Calculated properties

Compound & Space group & System & Theory & Result \\
\hline
Na$_{2}$CdSiSe$_{4}$ & No. 82 & vanadium substituting for Si, 1 in 4 & r2SCAN & calculated electronic gap between occupied and empty levels 0.512 eV \\
WZ indium(III) phosphide & - & Sb substituting for In, 1 in 24 & GW (G₀W₀@PBE) & calculated electronic gap between occupied and empty levels 0.503 eV \\
pyrite-type PbO2 & Pa-3 & - & HSE06 & calculated electronic gap between occupied and empty levels 0.100 eV \\
Ag2HgSnS2Se2 & Fmm2 & Bi substituting for Sn, 1 in 4 & PBEsol & calculated electronic gap between occupied and empty levels 0.000 eV \\
lithium triniobate & No. 1 & neutral vacant Nb site (site 3 of 3), 36-atom cell & HSE06 & calculated electronic gap between occupied and empty levels 2.537 eV; total spin moment m$_{s}$ of the cell 3 μ_B; maximum site-projected spin moment 0.856 μ_B \\
Al$_{7}$SiP$_{6}$As$_{2}$ & No. 44 & far pair & HSE06 & calculated electronic gap between occupied and empty levels 0.000 eV \\
Cd$_{2}$Zn$_{2}$S$_{3}$Te & No. 156 & Se substituting for Te (next to 1 Cd and 3 Zn), 1 in 6 & HISS & calculated electronic gap between occupied and empty levels 0.757 eV \\
CdHg$_{5}$Te$_{6}$ & No. 1 & neutral vacant Te site (site 1 of 6), 24-atom cell & rev-vdW-DF2 & calculated electronic gap between occupied and empty levels 0.076 eV \\
Al$_{5}$GaInP$_{7}$ & R3m & neutral Al-site vacancy (site 2 of 5), supercell of 42 atoms & HSE06 & calculated electronic gap between occupied and empty levels 0.000 eV \\
YCu$_{4}$In & No. 216 & Ge substituting for In, 1 in 8 & HSE06 & calculated electronic gap between occupied and empty levels 0.000 eV \\
Ba$_{3}$LaRu$_{2}$O$_{9}$ & No. 194 & - & PBEsol & calculated electronic gap between occupied and empty levels 0.000 eV \\
InSbTe$_{2}$ & No. 160 & Bi substituting for Te (site 1 of 2), 1 in 14 & WC & calculated electronic gap between occupied and empty levels 0.000 eV \\